Computed values

Task: estimate the r²SCAN result for intermetallic NbZn4 in Imma.
Answer: real part ε1 of the complex permittivity for 633 nm light 3.1 and imaginary dielectric function ε2(633 nm) 19

Q: What does r²SCAN give for intermetallic AuIn4 in Ccce?
A: The real part ε1 of the complex permittivity for 633 nm light is -33 and the imaginary dielectric function ε2(633 nm) is 24.

Task: estimate the r²SCAN result for Ba2Rh3Sn in R-3m.
Answer: real part ε1 of the complex permittivity for 633 nm light -3.4 and imaginary dielectric function ε2(633 nm) 19

Task: estimate the r2SCAN+rVV10 result for Rb2Sn2BiP (rubidium tin bismuth phosphide) in P3m1.
Answer: real part ε1 of the complex permittivity for 633 nm light 15 and imaginary dielectric function ε2(633 nm) 5.2